Simulation summary

According to DFT (LDA), cubic intermetallic YAg₂Al (Fm3̄m) (remark: doubtful: it includes the strain energy of another functional's geometry) has an E_f of -0.4 eV atom⁻¹.

According to r²SCAN+D3(BJ)-ATM, Y5Ge6 (Cmmm) has an E_f of -0.9 eV atom⁻¹.

At the DFT-PBEsol level, hexagonal intermetallic Sc₂HfZn₆ (P6/mmm) shows an E_f of -0.3 eV atom⁻¹.

According to DFT-PBEsol, SrY2Ni4Ga2 (C2/m) has an E_f of -0.5 eV atom⁻¹.

According to DFT-PBEsol, monoclinic ordered LaTe₀.₅Se₀.₂₅S₀.₂₅ (P2/m) has an E_f of -1.9 eV atom⁻¹.

At the DFT-PBEsol level, CeYRh2P2 (Pc) shows an E_f of -1.3 eV atom⁻¹.

According to r²SCAN+D3(BJ)-ATM, orthorhombic iridium indium oxide (IrIn₂O₆) (Pnnm) has an E_f of -1.3 eV atom⁻¹.

According to PET-OMat-S (machine-learned potential), orthorhombic intermetallic Mo₃W₅Cr (Imm2) has an E_f of 0.0 eV atom⁻¹.

Experiment gives TiNi (B2, Pm-3m) a formation enthalpy of -67 kJ/mol. According to optB88-vdW, orthorhombic nitinol (TiNi) (Cmcm) (remark: doubtful: it includes the strain energy of another functional's geometry) has an E_f of -0.4 eV atom⁻¹.

According to hybrid DFT (HSE06), monoclinic intermetallic Ba₂Sr₆Ca (C2/m) (remark: doubtful: it includes the strain energy of another functional's geometry) has an E_f of 0.0 eV atom⁻¹.

According to DFT (r2SCAN), tetragonal gold copper germanide (Au₃Cu₂Ge) (P4/mmm) has an E_f of 0.1 eV atom⁻¹.

According to SCAN+rVV10, monoclinic ordered In₀.₂₅Ga₀.₇₅Te₀.₂₅Se₀.₇₅ (Cm) (remark: doubtful: it includes the strain energy of another functional's geometry) has an E_f of -0.5 eV atom⁻¹.